First-principles data

formula, symmetry, method, remark, formation energy referenced to the Cmme phases of GeSi3 and CSi3 [meV per atom]
GeCSi6, Cmm2, LDA, doubtful: it includes the strain energy of another functional's geometry, -80.57